Calculated properties

Fe2PaO4 (C2/m) by HSE06 => calculated energy band gap 0.35 eV
Ag5SbS4 (Cmc2_1) by GW (G0W0 from r2SCAN) => calculated energy band gap 1.61 eV [expt.: band gap 1.6 eV (stephanite)]
Ti3Ag2La2O10 (I4/mmm) by GW (G0W0 from r2SCAN) => calculated energy band gap 3.73 eV
CrSiAsO (Pmc21) by HSE06 => calculated energy band gap 0.37 eV